Calculated properties

Li₂RhGa [F4̄3m, #216] | LDA | electronic density of states near the Fermi level (within about 0.2 eV): 0.325 states/eV per atom | avg. Fermi velocity v_F: 7.857 10⁵ m/s
Os [P63/mmc], at 2.5 GPa | LDA | electronic density of states near the Fermi level (within about 0.2 eV): 0.590 states/eV per atom | avg. Fermi velocity v_F: 8.021 10⁵ m/s